Simulation summary

- Zn5Se2Te3 [R3m, no. 160]: r²SCAN average volume per atom 26.2 Å³ per atom
- CaPt3P [I4mm, no. 107]: MACE-MPA-0 (machine-learned potential) average volume per atom 17.8 Å³ per atom